Calculated properties

DFT-r2SCAN gives a substitutional Sc impurity at the Ti site in tetragonal strontium titanium trioxide (charge -1) (remark: such values missed their lab check, which had only other elements) a ΔE_B(Sr 3d) relative to the perfect crystal (initial state, mean of 8 atoms 3.4 Å from the defect centre) of 0.06 eV and a ΔE_B(Ti 2p) relative to the perfect crystal (initial state, mean of 3 atoms 3.9 Å from the defect centre) of -0.14 eV.